{"formula": "YCuOTe", "sg": "Pmm2", "xc": "GGA-PBEsol", "lowest zone-center optical phonon frequency (negative if imaginary) [cm^-1]": 56.50}
{"formula": "low cristobalite (SiO2)", "case": "uniaxial strain ∥ [001]: -1%", "xc": "GGA-PBE", "lowest zone-center optical phonon frequency (negative if imaginary) [cm^-1]": 48.04}